Calculated properties

1. gas-phase ion-pair formation e⁻ + GaMe2(NH3) → GaMe(NH3)⁺ + CH3⁻ + e⁻: CCSD(T)//ωB97X-D3(BJ) (remark: not checked against measurements) thermochemical threshold energy at 0 K 8.32 eV
2. O adsorbed on clean Al(110), coverage 4.4 nm⁻², 0.90 nm² supercell: r2SCAN+rVV10 (remark: a rebuilt layer, which a real surface needn't reach) mean Bader charge (added O bonded to 3 Al) -1.78 e, mean O-Al bond length (added O bonded to 3 Al) 1.842 Å
3. wurtzite GaN, gallium-site aluminum paired with a hydrogen interstitial defect, charge +1, Cs symmetry, local vibrational mode: the 2nd highest of 6: DFT-r2SCAN (remark: may lie within the host's longitudinal optical band) share of the mode's kinetic energy (on a nearby N) 0.35, share of the mode's kinetic energy (on an N 1.01 Å from the defect's H) 0.11, share of the mode's kinetic energy (on the defect's Al) 0.07, share of the mode's kinetic energy (on an N 1.88 Å from the defect's Al, the higher in share of 2 such) 0.05, share of the mode's kinetic energy (on the defect's H) 0.04, share of the mode's kinetic energy (on an N 1.88 Å from the defect's Al, the lower in share of 2 such) 0.02
4. gaseous SiHFClI, name: chlorofluoroiodosilane: binary-encounter-Bethe (BEB) theory on Hartree-Fock orbitals with an ωB97M-V threshold (remark: not checked against measurements) total electron-impact ionization cross section at 100 eV 11.1 Å², total electron-impact ionization cross section at 200 eV 8.55 Å², total electron-impact ionization cross section at 500 eV 4.93 Å², total electron-impact ionization cross section at 1000 eV 2.97 Å²
5. B20 CoSi (P213), Fe on Co's site: RPBE (remark: not checked against measurements) lowest principal value of the elastic dipole (positive if it expands the crystal) 0.2 eV, middle principal value of the elastic dipole (positive if it expands the crystal) 1.1 eV, highest principal value of the elastic dipole (positive if it expands the crystal) 1.1 eV
6. interstitial O2 in an amorphous In–Ga–Zn oxide with atomic ratio In:Ga:Zn = 1:2:1, site next to a void, relaxing at q = 0 to triplet O2 with no O–metal bonds: DFT-HSE06 (remark: a learned potential made the glass; not checked against measurements, and a related check on crystals missed; one site in one model) transition level below conduction band (0/-1) 0.76 eV
7. LaPdIn2 (Cmcm), r2SCAN structure, axes a < c < b: DFT-r2SCAN product ρλ of resistivity and mean free path (constant mean free path, along a) 18.2 ×10⁻¹⁶ Ω m², product ρλ of resistivity and mean free path (constant mean free path, along b) 17.2 ×10⁻¹⁶ Ω m², product ρλ of resistivity and mean free path (constant mean free path, along c) 17.8 ×10⁻¹⁶ Ω m², product ρλ of resistivity and mean free path (constant mean free path, from the conductivity's mean over directions) 17.7 ×10⁻¹⁶ Ω m²
8. zinc-blende InP (F-43m), interstitial O, neutral, 1e20 defects/cm³: r2SCAN + T-matrix and Boltzmann transport (remark: this method missed its lab check; rough, as an atom is too loosely held to be harmonic) reduction of the lattice thermal conductivity at 300 K 61 %, added thermal resistivity at 300 K 24 m K/kW
9. *CH3C(C)CHC + *O → *CH2C(C)CHC + *OH on Ru(0001): harmonic transition-state theory on r2SCAN+rVV10//rev-vdW-DF2 (remark: the same calculation in rev-vdW-DF2 missed its lab check on barriers) log10 of the forward rate constant in s⁻¹ (200 °C, per site at unit coverages) -2.6, log10 of the forward rate constant in s⁻¹ (300 °C, per site at unit coverages) 0.0, log10 of the forward rate constant in s⁻¹ (400 °C, per site at unit coverages) 1.9, log10 of the backward rate constant in s⁻¹ (300 °C, per site at unit coverages) 5.2
10. BN (F-43m, cubic), shear displacement of 1/6[11-2] across the (111) slip plane, slip between the narrowly spaced planes (glide set), 10×10²⁰ valence-band holes per cubic centimetre: PBEsol on r2SCAN geometries (remark: not checked against measurements) unstable stacking fault energy (relaxed only along the normal) 3143 mJ/m², fault energy after the whole slip (relaxed only along the normal) 173 mJ/m²
11. substitutional arsenic impurity on a host site 0.7 Å below the stepped (211) face of iridium, off-site relaxation of As: rev-vdW-DF2 (remark: metastable, as the impurity lies lower away from the site) height of As above the clean surface's top atoms 0.26 Å, displacement of As from the lattice site 1.20 Å, distance from As to the nearest Ir 2.51 Å, Bader charge of As 0.30 e, largest displacement of a host atom 0.19 Å
12. β-Si3N4 (P63/m, hexagonal), silicon-site carbon paired with a hydrogen interstitial defect, M_tot = 1 μ_B at q = -2, M_tot = 0 μ_B at q = -3, metastable state at q = -2: DFT-HSE06 (remark: one charge is never the lowest (negative U); such energies were too low in their lab check) vertical photoionization energy (electron release from charge -3) 3.99 eV, vertical emission energy if radiative (hole capture at charge -3) 1.78 eV
13. gaseous Mo(C6H6)(CO)3⁻, anion of: (benzene)tricarbonylmolybdenum: ωB97M-V//ωB97X-D3(BJ) ground-state spin multiplicity 2
14. gaseous (di-sec-butylamino)silane (SiH3(NsBu2)), C atom (bonded to 3 H and C; C-C 1.53 Å; one of 2 alike), isolated-molecule calculation: r2SCAN+rVV10 bond length C-H 1.09 Å
15. *MoO2Br2 + *Al → *MoO2Br + *AlBr on Mo(110): harmonic transition-state theory on optB88-vdW//rev-vdW-DF2 (remark: the same calculation in rev-vdW-DF2 missed its lab check on barriers; close to its periodic image, so may depend on the cell's size) log10 of the forward rate constant in s⁻¹ (200 °C, per site at unit coverages) 3.4, log10 of the forward rate constant in s⁻¹ (300 °C, per site at unit coverages) 5.1, log10 of the forward rate constant in s⁻¹ (400 °C, per site at unit coverages) 6.2, log10 of the backward rate constant in s⁻¹ (300 °C, per site at unit coverages) 6.6
16. free pair of neutral selenium and rubidium atoms, state: lowest found, energy reference: free atoms: scalar-relativistic Hartree-Fock (remark: not checked against measurements) interaction energy (2.2 Å apart) 1.581 eV, interaction energy (2.4 Å apart) -0.010 eV
17. gaseous Ir(PH3)⁺, triplet, cation of: (phosphine)iridium: PBE0-D3(BJ)//ωB97X-D3(BJ) (remark: the singlet is spin-contaminated, so the true gap is probably about twice this) electronic energy of the singlet relative to the triplet 0.25 eV
18. dried amorphous SiO2 with 1.4 × 10¹⁴ free OH/cm² and strained, exposed surface Si, full inhibitor layer of butanethiol (bound by BuSH → C4H9S* + H*, opening a bond of the surface), A = 1.45 nm², θ = 0.7 molecules nm⁻²: r2SCAN+rVV10 (remark: one more molecule would fit; one patch of a glass that a learned potential made; sensitive to the site; the slab has a lower form) fraction of the surface covered by the molecules' van der Waals spheres 0.27, diameter of the widest opening 7.6 Å, mean height of the molecules' top atoms above the surface 1.2 Å
19. gas-phase dissociation Si(nBu)F2 → SiF2 + nBu: ωB97M-V//ωB97X-D3(BJ) (remark: not checked against measurements) bond dissociation energy at 0 K 1.49 eV
20. amorphous InGaZnO4 of low density (5.24 g/cm³), Ga atom (bonded to 4 O at 1.80 to 1.88 Å), defect-free, quenched sample 8: DFT-r2SCAN (remark: such values missed their lab check; a learned potential made the glass; the sign means little, as η is near 1) quadrupole coupling C_Q of ⁷¹Ga 16.7 MHz, field-gradient asymmetry η 0.95
21. reaction Mo(N(CH3)2)N* + H* → MoN* + HN(CH3)2* on Mo/N-terminated β-Mo2N(001): rev-vdW-DF2 (remark: this method missed its lab check; the saddle is only one stage's, and another may be higher; DFT didn't follow the whole path) activation barrier from the separately adsorbed reactants 1.72 eV
22. interstitial H near the a-Al2O3/a-InGa3Zn2O8 interface, amorphous Al2O3 layer, 4.1 Å away from interface 2, bonded to 1 oxygen when the charge is +1 and to 2 aluminum when it is -1: DFT-HSE06 (remark: one site in one model; one charge is only metastable; its depth differs with its charge; this method missed its lab check; includes rebonding) mass-weighted displacement ΔQ between the charge states (+1/-1) 11.7 amu^½ Å
23. an isolated pair of neutral B and Al atoms, lowest electronic state found, positive if the Al end is positive: scalar-relativistic r2SCAN dipole moment (0.07 Å apart) -0.76 D, dipole moment (0.1 Å apart) -1.20 D, dipole moment (0.125 Å apart) -1.45 D, dipole moment (0.15 Å apart) -1.60 D, dipole moment (0.2 Å apart) -1.53 D, dipole moment (0.25 Å apart) -0.60 D
24. isolated slab with 8 metal-atom layers built from bulk ferroelectric Pca21 HfO2 in the (101) orientation, bulk P along [001], 1 surface oxygen per face per 36 Å² cell replaced, each by 2 fluorine atoms: r2SCAN+rVV10 (remark: not checked against measurements; includes the effect of the field from its faces' net charge; it may have no barrier to the lower form; only metastable) excess energy per surface area (mean of both faces, relative to the crystal and free HF and H2O at 0 K) 0.865 J/m², energy relative to the bulk monoclinic (P21/c) phase and free HF and H2O at 0 K 290.3 meV per cation, energy change from the bare film (per O replaced by 2 F, taking up HF and giving off H2O, negative if favorable) -3.419 eV, energy above the lowest structure found for this film 14 meV per cation